Calculations on the point defect V_Cd× (next to 3 S and 1 Te) in Cd₂MgZnS₃Te (Pm) (32 atoms/cell) with r2SCAN+D4 (remark: doubtful: the moment doesn't fit the electron count, so bands are partly filled on this k-mesh) yield a cell spin magnetic moment of 1.616 μ_B and a highest spin moment of any atom of 0.363 μ_B.
Calculations on the point defect V_Zn× (next to 4 S) in Cd₂Zn₃S₄Se (R3m) (40 atoms/cell) with PBE+D3 (remark: doubtful: the moment doesn't fit the electron count, so bands are partly filled on this k-mesh) yield a cell spin magnetic moment of 1.579 μ_B and a highest spin moment of any atom of 0.201 μ_B.
Calculations on Ga₃P₂As (Cm) with PBE+D3(BJ) yield a calculated largest energy gap near the Fermi level of 1.307 eV and a calculated energy separation between the highest filled and lowest empty states of 1.307 eV.
With PBE0@PBE, we obtain for a (11-20) film of CsKBr₂ (approximately 7 Å thick) a calculated E_gap of 5.7 eV.
With LDA, we obtain for a sheet of W₂SSe₂Te (Cm) (1-layer) (remark: doubtful) an EA of 3.6 eV.
Calculations on the point defect N_S (site 4 of 4) in TaWS₄ (P-3m1) (1 of 24 replaced) with r2SCAN+D3(BJ) yield an average DOS within approximately ±0.4 eV of the Fermi level of 0.318 states/eV per atom.
Calculations on hexagonal MnNiGe (P6₃/mmc) with PBE yield an average DOS within approximately ±0.2 eV of the Fermi level of 0.689 states/eV per atom, a spin polarization near E_F of -16.04 % and a highest spin moment of any atom of 2.773 μ_B.
Calculations on the (001) beta-NbNO surface (5.1 Å thick film) with PBE yield an EA of 4.9 eV.
Calculations on the point defect Ca_Sr in strontium digallide (P6/mmm) (1 of 8 replaced) with r2SCAN yield a lattice constant a of 4.296 Å, a length of lattice vector c of 4.769 Å, an average bond length at the dopant site (12 nearest neighbors) of 3.420 Å and a per-atom volume change ΔV/V_0 of -1.173 %.
Calculations on the point defect Hᵢ× in MoVS₂Se₂ (P-6m2) (24-atom supercell, referenced to the pure elements) with LDA (remark: doubtful: it includes the strain energy of another functional's geometry) yield a formation enthalpy of -0.5 eV.
Calculations on Nb₂AsP (Imm2) with PBE (remark: doubtful: it includes the strain energy of another functional's geometry) yield a formation energy of -0.9 eV atom⁻¹.
With HSEsol, we obtain for AgCrSeTe (Cm) a magnetic moment per atom of 0.8 μB per atom.
Calculations on the point defect Zr_Ti in HfTiSi₂ (Pmc2₁) (25% Zr substitution) with PBEsol yield an average DOS within approximately ±0.4 eV of the Fermi level of 0.355 states/eV per atom.
With PBEsol, we obtain for the (11-20) copper gallium disulfide surface (P3m1) (7.5 Å thick film) (remark: doubtful) an average nearest-neighbor distance of 2.233 Å and a minimum distance between any two atoms of 2.151 Å.
Calculations on the (001) nickel surface (Fm-3m) (6.9 Å thick film) with PBEsol yield an average nearest-neighbor distance of 2.407 Å, a film thickness (nucleus to nucleus) of 5.102 Å and a minimum distance between any two atoms of 2.407 Å.
Calculations on Mg₂Al₃InS₈ (R-3m) with RPBE yield a volume per atom of 21 Å^3/atom.
With MS2, we obtain for the (100) hafnium dioxide surface (P4₂/nmc) (7.0 Å thick film) an EA of 1.8 eV. As measured, HfO2 (phase not stated) has an electron affinity of 2.5 eV.
Calculations on Zn6P3BrCl2 (P31m) with PBE+D3(BJ) yield a formation energy of -0.4 eV atom⁻¹.
With PBEsol, we obtain for the point defect V_Al× in Ti₆AlSiC₄ (P-6m2) (48-atom supercell, referenced to the pure elements) a formation enthalpy of 3.1 eV.
Calculations on the point defect V_Te× (next to 3 Ni) in PtNiTe₂ (R3m) ((0001) biaxial strain ε = +1.5%, 28-atom cell, relative to the pure elements) with rev-vdW-DF2 yield a formation enthalpy of 2.0 eV.
With PBE, we obtain for a neutral B vacancy (next to 6 B) in B6P (R-3m) (28-atom cell, P-rich) a formation enthalpy of 4.5 eV.
With PBE+D3(BJ), we obtain for BaSn₃ (P6₃/mmc) a formation energy of -0.5 eV atom⁻¹. Measurements on it find a formation enthalpy of -189 kJ/mol, or -0.49 eV/atom (relative to gray tin).
Calculations on LiPt₇ (Fm-3m) with PBEsol yield an average DOS within approximately ±0.4 eV of the Fermi level of 0.966 states/eV per atom.
With PET-OMat-S (machine-learned potential), we obtain for B substituting for C (next to 4 Si) in GeSi2C2Sn (P3m1) (1 in 8) a ΔE_sub of -0.7 eV.